Computed values

Compound	Space group	Theory	Result
C9H8BrN3O	P-1, #2	r²SCAN+rVV10	effective mass of holes in a direction inclined at 25° to [10−1] 14 m_e; effective mass of holes in a direction inclined at 34° to [1−11] 17 m_e; effective mass of holes in a direction inclined at 29° to [111] 24 m_e
CeOF	P4/nmm, #129	r²SCAN+U	valence-band hole effective mass within the ab plane 14 m_e
PdRuF6	P-31c, #163	r²SCAN	valence-band hole effective mass within the ab plane 8.8 m_e; hole mass parallel to the c-axis 2.7 m_e
Na4ZnPd3O8	C2/m, #12	r²SCAN	hole mass 27° off the ab-plane normal 1.4 m_e; effective hole mass parallel to b 4.1 m_e; effective mass of holes in a direction inclined at 8° to [10−1] 48 m_e